Computed values

| compound | space group | theory | result |
|---|---|---|---|
| NiCo4Zr5 | P4/mmm | r²SCAN | 4d-projected electron count per Zr site in the occupied bands 3.2; normalized first moment of the occupied Zr 4d projected density of states about EF -2.44 eV; 3d-projected electron count per Co site in the occupied bands 7.7; normalized first moment of the occupied Co 3d projected density of states about EF -2.50 eV; 3d-projected electron count per Ni site in the occupied bands 8.8; normalized first moment of the occupied Ni 3d projected density of states about EF -2.29 eV |
| VCsAt3 | P63/mmc | HSE06 | calculated E_gap 3.46 eV |